Calculated properties

CHC adsorbed on the Al/Ru termination of RuAl(110) | rev-vdW-DF2 | adsorbate net charge from Bader charge analysis: -1.44 e | adsorption-induced work function change at a coverage of one adsorbate per 1.01 nm²: -0.06 eV | ω_max of the adsorbate (harmonic): 3037 cm-1
SiH3SiHSiH3 adsorbed on Co/Si-terminated CoSi(100) precovered with 0.6 iPr-dad per nm², 1.56 nm² cell, iPr-dad: 1,4-diisopropyl-1,4-diazabutadiene | rev-vdW-DF2 | adsorbate net charge from Bader charge analysis: -0.06 e | ΔΦ_ads: 0.15 eV | ω_max of the adsorbate (harmonic): 2142 cm-1
CH3CHI/Ir(111) precovered with hfac at a density of 1.9 nm⁻², 1.61 nm² cell, hfac: hexafluoroacetylacetonate | rev-vdW-DF2 | adsorbate net charge from Bader charge analysis: 0.24 e | ΔΦ_ads: -0.40 eV | ω_max of the adsorbate (harmonic): 3021 cm-1
NO on CH2CHCHCH2/Ru(0001) at a precoverage of 2.0 CH2CHCHCH2/nm², 1.02 nm² of surface per periodic cell | rev-vdW-DF2 | adsorbate net charge from Bader charge analysis: -0.77 e | ΔΦ_ads: 0.34 eV | ω_max of the adsorbate (harmonic): 1326 cm-1
hydrogen adatom on C6H6-precovered molybdenum (321) (1.8 × 10¹⁴ C6H6 per cm²), 1.67 nm² of surface per periodic cell | rev-vdW-DF2 | adsorbate net charge from Bader charge analysis: -0.47 e | ΔΦ_ads: 0.01 eV | ω_max of the adsorbate (harmonic): 1263 cm-1
atomic Cl adsorbed on Si-terminated MnP-type RhSi(011) (axes b < a < c) precovered with 4.4 CH2CHCH2 per nm², 1.58 nm² of surface per periodic cell | rev-vdW-DF2 (remark: the layer rearranges into a higher form than its reference, and a lower one may exist) | adsorbate net charge from Bader charge analysis: -0.73 e | ΔΦ_ads: 0.03 eV | ω_max of the adsorbate (harmonic): 275 cm-1
InMe3 adsorbed on GaN(10-10), with one F on each top Ga and one H on each top N, coverage 1.01 × 10¹⁴ cm⁻², molecular state | r2SCAN+rVV10 (remark: at best metastable, as a reacted form is lower in r2SCAN+rVV10) | Q_Bader(adsorbate), net: 0.05 e | adsorption-induced vacuum level shift: -0.11 eV
SiHF on Pt(111) | rev-vdW-DF2 | adsorbate net charge from Bader charge analysis: 1.01 e | adsorption-induced work function change at a coverage of one adsorbate per 1.29 nm²: -0.02 eV | ω_max of the adsorbate (harmonic): 2123 cm-1
Si2Cl6 adsorbed on the Si-terminated CoSi2(111) surface pre-covered by 5.4 Co nm⁻², 1.12 nm² of surface per periodic cell | rev-vdW-DF2 | adsorbate net charge from Bader charge analysis: -0.13 e | ΔΦ_ads: -0.67 eV | ω_max of the adsorbate (harmonic): 569 cm-1
AlH3I on Al/Cu-terminated θ-CuAl2(101) | rev-vdW-DF2 | adsorbate net charge from Bader charge analysis: -0.77 e | adsorption-induced work function change at a coverage of one adsorbate per 1.41 nm²: 0.07 eV | ω_max of the adsorbate (harmonic): 1889 cm-1
SiH2I2 adsorbed on Si-terminated tetragonal MoSi2(112) precovered with 4.0 PF3 per nm², 1.24 nm² of surface per periodic cell | rev-vdW-DF2 (remark: the surface itself rearranges; the layer rearranges into a lower form than its reference; an adsorbed state may be short-lived; the layer has a lower arrangement that the search missed; the search may have missed a lower arrangement of the layer) | adsorbate net charge from Bader charge analysis: 0.16 e | ΔΦ_ads: -0.57 eV | ω_max of the adsorbate (harmonic): 2222 cm-1
SiH2Cl adsorbed on the Si-terminated Mo3Si(110) surface pre-covered by 17.7 F nm⁻², 1.35 nm² of surface per periodic cell | rev-vdW-DF2 (remark: the surface itself rearranges) | adsorbate net charge from Bader charge analysis: 0.25 e | ΔΦ_ads: -0.32 eV | ω_max of the adsorbate (harmonic): 2189 cm-1